At the r2SCAN level, CuSc7Zr4N12 (space group R-3m, #166) shows a formation energy of -1.95 eV/atom.